Simulation summary

HISS + one-dimensional multiphonon theory with HSE06 coupling run on Si, complex of a substitutional selenium impurity and a substitutional antimony impurity (Se(Si)–Sb(Si)), overall spin moment 0 μB when the defect charge is +1, 1 μB when it is 0 (remark: it has rearranged away from the named sites; from an extrapolated curve; such values missed their lab check badly, and real capture can be far faster) finished: direct multiphonon capture cross-section at 300 K (electron capture at charge +1) = 2.7e-14 cm²
DD-r²SCAN + one-dimensional multiphonon theory with HSE06 coupling run on GaN, copper replacing gallium (Cu(Ga)), overall spin moment 2 μB when the defect charge is 0, 1 μB when it is -1 (remark: from an extrapolated curve; other routes probably dominate; such values missed their lab check badly, and real capture can be far faster) finished: direct multiphonon capture cross-section at 300 K (hole capture at charge -1) = 8.7e-17 cm²
r²SCAN + one-dimensional multiphonon theory with HSE06 coupling run on Ge, substitutional rhodium impurity (Rh(Ge)), overall spin moment 0 μB when the defect charge is +1, 1 μB when it is 0 (remark: such values missed their lab check badly, and real capture can be far faster) finished: direct multiphonon capture cross-section at 300 K (hole capture at charge 0) = 1.7e-16 cm²
DD-r²SCAN + one-dimensional multiphonon theory with HSE06 coupling run on beta-Si3N4 in P63/m, vacancy of N next to a vacancy of Si, on the N site with 3 Si neighbours at a mean 1.74 Å, net spin 1 μB at charge 0 and 0 μB at charge -1, in a metastable form at charge 0 (remark: from an extrapolated curve; near or past the s-wave limit, so it only shows fast capture; such values missed their lab check badly, and real capture can be far faster) finished: direct multiphonon capture cross-section at 300 K (hole capture at charge -1) = 1.9e-14 cm²
DD-r²SCAN + one-dimensional multiphonon theory with HSE06 coupling run on m-ZrO2, sulfur replacing oxygen (S(O)), 3-fold Zr-coordinated O site, mean distance 2.09 Å, total magnetic moment 0 μB for q = +4 and 1 μB for q = +3 (remark: it has rearranged away from the named sites; one charge is never the lowest (negative U); a lower electronic state was found; one vibration describes it poorly; the carrier moves to other atoms on the way, and a lower barrier may exist; other routes probably dominate; depends on where the coupling is taken; such values missed their lab check badly, and real capture can be far faster) finished: direct multiphonon capture cross-section at 300 K (electron capture at charge +4) = 4.9e-20 cm²
DD-r²SCAN + one-dimensional multiphonon theory with HSE06 coupling run on β-Ga2O3 in C2/m, vacancy of Ga, on the Ga site with 4 O neighbours at a mean 1.84 Å, net spin 2 μB at charge -1 and 1 μB at charge -2, in a metastable form at charge -1 (remark: one charge is never the lowest (negative U); the host also self-traps holes; from an extrapolated curve; near or past the s-wave limit, so it only shows fast capture; depends on where the coupling is taken; such values missed their lab check badly, and real capture can be far faster) finished: direct multiphonon capture cross-section at 300 K (hole capture at charge -2) = 1.3e-15 cm²
HSE06 + one-dimensional multiphonon theory run on GaAs, gallium-site vacancy (V(Ga)), overall spin moment 1 μB when the defect charge is -2, 0 μB when it is -3 (remark: from an extrapolated curve; other routes probably dominate; such values missed their lab check badly, and real capture can be far faster) finished: direct multiphonon capture cross-section at 300 K (hole capture at charge -3) = 1.9e-20 cm², direct multiphonon capture cross-section at 150 K (hole capture at charge -3) = 1.4e-23 cm², direct multiphonon capture cross-section at 450 K (hole capture at charge -3) = 1.6e-18 cm², direct multiphonon capture coefficient at 300 K (hole capture at charge -3) = 2.9e-13 cm³/s, activation energy of the capture cross-section near 300 K (hole capture at charge -3) = 0.29 eV
HSE06 + one-dimensional multiphonon theory run on HfZrO4 in Pc, manganese replacing hafnium (Mn(Hf)), overall spin moment 4 μB when the defect charge is -1, 5 μB when it is -2 (remark: the host also self-traps holes; from an extrapolated curve; other routes probably dominate; depends on where the coupling is taken; such values missed their lab check badly, and real capture can be far faster) finished: direct multiphonon capture cross-section at 300 K (hole capture at charge -2) = 4e-18 cm², direct multiphonon capture cross-section at 150 K (hole capture at charge -2) = 1.4e-18 cm², direct multiphonon capture cross-section at 450 K (hole capture at charge -2) = 1.5e-17 cm², direct multiphonon capture coefficient at 300 K (hole capture at charge -2) = 2.9e-11 cm³/s, activation energy of the capture cross-section near 300 K (hole capture at charge -2) = 0.07 eV
r²SCAN + one-dimensional multiphonon theory with HSE06 coupling run on 4H-SiC in P63mc, W on Si's site, on the quasi-cubic site of Si, net spin 1 μB at charge +1 and 2 μB at charge 0 (remark: other routes probably dominate; such values missed their lab check badly, and real capture can be far faster) finished: direct multiphonon capture cross-section at 300 K (electron capture at charge +1) = 5.1e-19 cm²
DD-r²SCAN + one-dimensional multiphonon theory with HSE06 coupling run on monoclinic HfO2 in P21/c, Cr on Hf's site, net spin 2 μB at charge 0 and 3 μB at charge -1 (remark: the host also self-traps holes; other routes probably dominate; such values missed their lab check badly, and real capture can be far faster) finished: direct multiphonon capture cross-section at 300 K (hole capture at charge -1) = 5.8e-16 cm²
DD-r²SCAN + one-dimensional multiphonon theory with HSE06 coupling run on InGaZnO4 in P2/m, iridium replacing gallium (Ir(Ga)), cation-ordered cell, M = 1 μB at charge +1, M = 2 μB at charge 0 (remark: a lower electronic state was found; from an extrapolated curve; such values missed their lab check badly, and real capture can be far faster) finished: direct multiphonon capture cross-section at 300 K (electron capture at charge +1) = 7.5e-14 cm²
DD-r²SCAN + one-dimensional multiphonon theory with HSE06 coupling run on A-type La2O3, oxygen-site vacancy (V(O)), 6-fold La-coordinated O site, mean distance 2.73 Å, total magnetic moment 0 μB for q = 0 and 1 μB for q = -1 (remark: one charge is never the lowest (negative U); from an extrapolated curve; such values missed their lab check badly, and real capture can be far faster) finished: direct multiphonon capture cross-section at 300 K (electron capture at charge 0) = 4.8e-15 cm²
r²SCAN + one-dimensional multiphonon theory with HSE06 coupling run on α-Al2O3 in R-3c, interstitial hydrogen atom (H(i)), overall spin moment 0 μB when the defect charge is +1, 1 μB when it is 0 (remark: one charge is never the lowest (negative U); one vibration describes it poorly; from an extrapolated curve; other routes probably dominate; such values missed their lab check badly, and real capture can be far faster) finished: direct multiphonon capture cross-section at 300 K (electron capture at charge +1) = 2.4e-18 cm²
HSE06 + one-dimensional multiphonon theory run on sinoite (Si2N2O), aluminum replacing silicon (Al(Si)), overall spin moment 1 μB when the defect charge is 0, 0 μB when it is -1 (remark: from an extrapolated curve; near or past the s-wave limit, so it only shows fast capture; such values missed their lab check badly, and real capture can be far faster) finished: direct multiphonon capture cross-section at 300 K (hole capture at charge -1) = 4.7e-12 cm², direct multiphonon capture cross-section at 150 K (hole capture at charge -1) = 9.4e-12 cm², direct multiphonon capture cross-section at 450 K (hole capture at charge -1) = 3e-12 cm², direct multiphonon capture coefficient at 300 K (hole capture at charge -1) = 3.6e-05 cm³/s, activation energy of the capture cross-section near 300 K (hole capture at charge -1) = -0.03 eV
r²SCAN + one-dimensional multiphonon theory with HSE06 coupling run on low quartz (SiO2), gallium replacing silicon (Ga(Si)), overall spin moment 1 μB when the defect charge is 0, 0 μB when it is -1 (remark: from an extrapolated curve; other routes probably dominate; near or past the s-wave limit, so it only shows fast capture; such values missed their lab check badly, and real capture can be far faster) finished: direct multiphonon capture cross-section at 300 K (hole capture at charge -1) = 1.7e-13 cm²
r²SCAN + one-dimensional multiphonon theory with HSE06 coupling run on zincblende SiGe, rhenium replacing silicon (Re(Si)), ordered alloy, total magnetic moment 2 μB for q = +1 and 1 μB for q = 0 (remark: one charge would lose its carrier to a band; other routes probably dominate; depends on where the coupling is taken; such values missed their lab check badly, and real capture can be far faster) finished: direct multiphonon capture cross-section at 300 K (hole capture at charge 0) = 1.9e-22 cm²